First-principles data

optPBE-vdW run on KPS (space group P2_1/m, No. 11) finished: volume = 27.9 Å³/atom
r2SCAN run on Mo2TaSi3 (space group Amm2, No. 38) finished: volume = 14.7 Å³/atom
r2SCAN run on AgSbS (space group C2/m, No. 12), at 6 GPa finished: volume = 21.5 Å³/atom
HISS run on Mn2Co3In (space group Cmmm, No. 65) (remark: doubtful) finished: volume = 15.4 Å³/atom
r2SCAN run on Sr2InRh3O8 (space group R3m, No. 160) finished: volume = 14.2 Å³/atom
PET-OMAD-S (machine-learned potential) run on Ba2HfTiRh2As4 (space group C222, No. 21) finished: volume = 22.0 Å³/atom
r2SCAN run on AgInGe2O6 (space group R3, No. 146) finished: volume = 10.5 Å³/atom
r2SCAN run on BaCoNiSb2 (space group I-4m2, No. 119) finished: volume = 23.5 Å³/atom
PBEsol run on CaZn2AlSi (space group I-4m2, No. 119) finished: volume = 17.8 Å³/atom
PBEsol run on Ag2HgSiSeTe3 (space group Cm, No. 8) finished: volume = 29.0 Å³/atom
r2SCAN+SOC run on La2Ag3AuSi4 (space group C222, No. 21), at 4.5 GPa finished: volume = 18.9 Å³/atom
LDA run on nitrogen (space group P6_3/mmc, No. 194), uniaxially strained by +4.5% along [11-20] finished: volume = 18.1 Å³/atom